First-principles data

Compound	Space group	Method	Remark	Formation energy referenced to the Pm3̄m phases of Sc₃ZnO and Sc₃ZnC [meV atom⁻¹]
Sc6Zn2CO	Fm-3m	HSEsol	doubtful: the cell and its end members may not have kept one structure	-56.70